crystal  symmetry  method  shear modulus [GPa]  E [GPa]
MgScTe₂  No. 166  DFT-r2SCAN  34  85
Co₂₄Zn₇GaN₆  No. 166  DFT-r2SCAN  100  259